Calculated properties

(010) Sc6Te2Se surface [C2/m, no. 12], 5.7 Å thick
functional: GGA-PBEsol
γ_surf: 1.2 J/m2

(100) CrB-type NbB surface [Cmcm, no. 63], 8.2 Å thick
functional: HSE06 hybrid DFT
remark: doubtful: it includes the strain energy of another functional's geometry
γ_surf: 4.3 J/m2